DFT results

Within r2SCAN, orthorhombic Ni4SiGe3 [Pmn21, No. 31] is found to have a maximum first-shell bond length around silicon of 2.410 angstrom.
Co2NiSi6 [Immm] (at 8 GPa) was studied in PBEsol, where its maximum first-shell bond length around silicon equals 2.655 angstrom and its ΔV/V_0 equals -3.814 %.
orthorhombic HfSi3O8 [Fmm2, No. 42] was studied in PBEsol, where its maximum first-shell bond length around silicon equals 1.626 angstrom.
monoclinic W2MoSi6 (tungsten molybdenum silicide) [C2/m, No. 12] ((010) in-plane biaxial strain of +1%) was studied in r2SCAN, where its maximum first-shell bond length around silicon equals 2.647 angstrom and its strain along the (010) plane normal equals -0.466 %.